First-principles data

tin platinum oxide SnPtO$_{4}$ (C2/m), isolated sheet, thickness 1 layer; r2SCAN+rVV10; mean electron mass 0.64 m_e
Cs$_{8}$K$_{2}$Cu$_{2}$O$_{4}$TeS (I4/mmm); GGA-PBEsol; mean electron mass 0.45 m_e
strontium aluminum bismuth oxide Sr$_{2}$AlBiO$_{6}$ (I4/m); GGA-PBEsol; mean electron mass 0.37 m_e
K$_{2}$Cu$_{2}$SiC$_{3}$ (I4mm); GGA-PBEsol; mean electron mass 0.45 m_e
CaLa2ZrO6 (R-3); r2SCAN+D3(BJ)-ATM (remark: doubtful); mean electron mass 2.72 m_e
Zr$_{3}$Pd$_{4}$SbPAs$_{2}$ (Fmm2); HSE; mean electron mass 0.33 m_e
MgAl$_{2}$Se$_{2}$S$_{2}$ (C2); r²SCAN; mean electron mass 0.26 m_e
beryllium zinc mercury sulfide Be$_{2}$ZnHgS$_{4}$ (Pm); GGA-PBEsol; mean electron mass 0.26 m_e
strontium tin telluride SrSn$_{2}$Te$_{3}$ (P$\bar{3}$m1); GGA-PBEsol; mean electron mass 0.16 m_e
Sn2O3 (R-3), sheet, 1 layer; SOGGA; mean electron mass 0.75 m_e
barium thorium copper selenide Ba$_{2}$ThCu$_{2}$Se$_{5}$ (C2/m); MS-B86bl; mean electron mass 0.55 m_e
CdCl2-type MgCl$_{2}$; rSCAN; mean electron mass 0.39 m_e
cesium lithium magnesium sulfide CsLiMgS$_{2}$ (I$\bar{4}$m2); HSEsol; mean electron mass 0.45 m_e
CaMgSbI (R-3m); HSE12+SOC; mean electron mass 0.35 m_e
Mg2CdZn2Se5 (Imm2); r2SCAN+D3(BJ); mean electron mass 0.16 m_e
HRhS2 (Pmn21), sheet, 1 layer; TM (remark: doubtful); mean electron mass 0.18 m_e
Mn$_{3}$Al$_{3}$SiGe$_{2}$ (Fmm2); TM; mean electron mass 1.01 m_e
MgCd$_{3}$SeTe$_{3}$ (P3m1); LDA; mean electron mass 0.07 m_e
Li$_{2}$SrCaMg$_{2}$Si$_{2}$N$_{6}$ (C2); GGA-PBEsol; mean electron mass 0.38 m_e
barium silver bismuth telluride BaAgBiTe$_{3}$ (P2$_{1}$/m); HLE16; mean electron mass 0.34 m_e
LiAg$_{2}$VS$_{3}$Se (Cm); LDA (remark: doubtful); mean electron mass 2.14 m_e
RbK7H2Cl2Br4 (Cm); r²SCAN (remark: doubtful); mean electron mass 0.85 m_e
Ba2MnB2O6 (C2/m); HISS (remark: not the ground state); mean electron mass 0.87 m_e
I6 K1 Rb2 Tl3 (#12); TPSS; mean electron mass 0.46 m_e